{"compound": "intermetallic Al2AgCu", "space_group": "P-6m2", "system": "cell parameters taken from Co2AgCu", "method": "PBEsol", "nearest-neighbor distance averaged over all atoms [angstrom]": 2.525, "average distance from the Al site to its 12 nearest neighbors [angstrom]": 2.598}
{"compound": "ordered Hf0.5Ti0.5N", "space_group": "C2", "system": "(001) plane strained biaxially by +2.4%, remaining dimensions unchanged", "method": "PBEsol", "nearest-neighbor distance averaged over all atoms [angstrom]": 2.183, "shortest Hf nearest-neighbour distance [angstrom]": 2.204, "longest Hf bond length in the first coordination shell [angstrom]": 2.259}
{"compound": "TiMoSe2Te2", "system": "2D slab", "method": "PBEsol", "nearest-neighbor distance averaged over all atoms [angstrom]": 2.593, "thickness t measured between outermost atomic centres [angstrom]": 3.724, "a [angstrom]": 3.445, "b-axis lattice constant [angstrom]": 5.954, "average distance from the Ti site to its 8 nearest neighbors [angstrom]": 2.801}
{"compound": "Mo3TaS6Se2", "space_group": "P3m1", "system": "-4.5% biaxial strain in the (0001) plane, other dimensions held", "method": "PBE+D3(BJ)", "nearest-neighbor distance averaged over all atoms [angstrom]": 2.408, "shortest Mo nearest-neighbour distance [angstrom]": 2.371, "longest Mo bond length in the first coordination shell [angstrom]": 2.503}
{"compound": "AlBiO3", "space_group": "R-3", "system": "+2.4% biaxial strain in the (0001) plane, other dimensions held", "method": "PBE+D3(BJ)", "nearest-neighbor distance averaged over all atoms [angstrom]": 1.973, "shortest Bi nearest-neighbour distance [angstrom]": 2.122, "longest Bi bond length in the first coordination shell [angstrom]": 2.122}
{"compound": "TiCuSb (titanium copper antimonide)", "space_group": "P6_3/mmc", "system": "cell parameters taken from TiCuBi", "method": "PBE", "nearest-neighbor distance averaged over all atoms [angstrom]": 2.785, "average distance from the Sb site to its 11 nearest neighbors [angstrom]": 2.957}
{"compound": "Zr5C2N3", "space_group": "C2/m", "system": "+1.5% uniaxial strain along [100], other dimensions held", "method": "r2SCAN", "nearest-neighbor distance averaged over all atoms [angstrom]": 2.305, "shortest Zr nearest-neighbour distance [angstrom]": 2.291, "longest Zr bond length in the first coordination shell [angstrom]": 2.373}
{"compound": "CdS (cadmium sulfide)", "space_group": "P6_3/mmc", "system": "(11-20) plane strained biaxially by +3%, remaining dimensions unchanged", "method": "PBE", "nearest-neighbor distance averaged over all atoms [angstrom]": 2.796, "shortest Cd nearest-neighbour distance [angstrom]": 2.796, "longest Cd bond length in the first coordination shell [angstrom]": 2.865}
{"compound": "BaCaZr2O6", "space_group": "Imm2", "system": "+4.5% shear strain between [001] and [010]", "method": "PBEsol", "nearest-neighbor distance averaged over all atoms [angstrom]": 2.166, "shortest Zr nearest-neighbour distance [angstrom]": 2.063, "longest Zr bond length in the first coordination shell [angstrom]": 2.146}
{"compound": "YInGeSiO7", "space_group": "P1", "system": "(001) plane strained biaxially by +2%, remaining dimensions unchanged", "method": "PBE", "nearest-neighbor distance averaged over all atoms [angstrom]": 1.804, "shortest Ge nearest-neighbour distance [angstrom]": 1.770, "longest Ge bond length in the first coordination shell [angstrom]": 1.783}
{"compound": "BiInSb4Te9", "system": "sheet, -1.6% biaxial strain in its plane", "method": "PBEsol", "nearest-neighbor distance averaged over all atoms [angstrom]": 2.973, "thickness t measured between outermost atomic centres [angstrom]": 7.517, "shortest Sb nearest-neighbour distance [angstrom]": 2.905, "longest Sb bond length in the first coordination shell [angstrom]": 3.158}
{"compound": "VMoSTe3", "space_group": "P3m1", "system": "cell parameters taken from WMoSTe3", "method": "rVV10", "nearest-neighbor distance averaged over all atoms [angstrom]": 2.648, "average distance from the V site to its 6 nearest neighbors [angstrom]": 2.713}
{"compound": "ordered Al0.5In0.5BSb2", "space_group": "P-4m2", "system": "(110) plane strained biaxially by +2%, remaining dimensions unchanged", "method": "PBE", "nearest-neighbor distance averaged over all atoms [angstrom]": 2.501, "shortest In nearest-neighbour distance [angstrom]": 2.831, "longest In bond length in the first coordination shell [angstrom]": 2.833}
{"compound": "ordered Cd0.5Zn0.5S", "space_group": "R3m", "system": "cell parameters taken from CdZnSe2", "method": "PBE", "nearest-neighbor distance averaged over all atoms [angstrom]": 2.517, "average distance from the S site to its 4 nearest neighbors [angstrom]": 2.582}
{"compound": "TiMoTe4", "system": "sheet, +2% uniaxial strain along a shortest lattice vector, other dimensions held", "method": "PBEsol", "nearest-neighbor distance averaged over all atoms [angstrom]": 2.729, "thickness t measured between outermost atomic centres [angstrom]": 4.156, "shortest Ti nearest-neighbour distance [angstrom]": 2.724, "longest Ti bond length in the first coordination shell [angstrom]": 3.344}
{"compound": "ordered InP0.5Sb0.5", "space_group": "Pmn2_1", "system": "cell parameters taken from In2AsSb", "method": "PBE", "nearest-neighbor distance averaged over all atoms [angstrom]": 2.693, "average distance from the P site to its 4 nearest neighbors [angstrom]": 2.670}
{"compound": "intermetallic Ni3Cu3InSn", "space_group": "Pmm2", "system": "cell parameters taken from Ni3Au3InSn", "method": "r2SCAN", "nearest-neighbor distance averaged over all atoms [angstrom]": 2.462, "average distance from the Cu site to its first coordination shell [angstrom]": 2.820}
{"compound": "Ga3Nb3N8 (gallium niobium nitride)", "space_group": "Pm", "system": "(100) plane strained biaxially by +2%, remaining dimensions unchanged", "method": "PBE", "nearest-neighbor distance averaged over all atoms [angstrom]": 1.946, "shortest Ga nearest-neighbour distance [angstrom]": 1.925, "longest Ga bond length in the first coordination shell [angstrom]": 2.037}
{"compound": "GeGa2S4", "space_group": "I-4m2", "system": "cell parameters taken from GeSb2S4", "method": "PBE", "nearest-neighbor distance averaged over all atoms [angstrom]": 2.420, "average distance from the Ga site to its 6 nearest neighbors [angstrom]": 2.634}
{"compound": "ordered W0.25Mo0.75Se0.5Te1.5", "space_group": "Imm2", "system": "shear strain of +0.75% between the [001] and [100] directions", "method": "rVV10", "nearest-neighbor distance averaged over all atoms [angstrom]": 2.702, "shortest W nearest-neighbour distance [angstrom]": 2.752, "longest W bond length in the first coordination shell [angstrom]": 2.761}
{"compound": "CdGa2SnSb4 (cadmium gallium tin antimonide)", "space_group": "Cm", "system": "cell parameters taken from CdAl2SnSb4", "method": "PBEsol", "nearest-neighbor distance averaged over all atoms [angstrom]": 2.693, "average distance from the Ga site to its 4 nearest neighbors [angstrom]": 2.694}
{"compound": "MgSnO3", "space_group": "C2/m", "system": "on the lattice of CdSnO3", "method": "PBEsol", "nearest-neighbor distance averaged over all atoms [angstrom]": 2.052, "average distance from the Mg site to its 4 nearest neighbors [angstrom]": 2.058}
{"compound": "SnS (tin sulfide)", "space_group": "Fm-3m", "system": "cell parameters taken from GeS", "method": "r2SCAN", "nearest-neighbor distance averaged over all atoms [angstrom]": 2.694, "average distance from the Sn site to its 6 nearest neighbors [angstrom]": 2.694}
{"compound": "Sb2S3", "system": "2D slab", "method": "PBE", "nearest-neighbor distance averaged over all atoms [angstrom]": 2.728, "thickness t measured between outermost atomic centres [angstrom]": 6.521, "a [angstrom]": 3.924, "average distance from the S site to its first coordination shell [angstrom]": 2.795}